{"compound": "amorphous InGaZnO4 (cooled at 270 K/ps)", "system": "In atom (neighbours O at 2.12, 2.25, 2.26, 2.28 and 2.30 Å; H at 1.90 Å; nearest metal Ga at 2.99 Å; 1.9 Å from the defect) at interstitial H (charge -1; as H on metal; nearest metals In at 1.9 Å, In at 1.9 Å, Zn at 2.9 Å, Ga at 3.1 Å and Zn at 3.7 Å)", "method": "LAK on r²SCAN geometries", "remark": "such values missed their lab check, which had only other elements; a learned potential made the glass; usually not the lowest form at this charge", "quadrupole coupling C_Q of ¹¹⁵In [MHz]": -239, "field-gradient asymmetry η": 0.64}